Calculated properties

In6PSb5 (C2), (100)-oriented surface, 6.8 Å film | SevenNet-0+D3(BJ) (machine-learned potential) | γ_surf 0.48 J/m2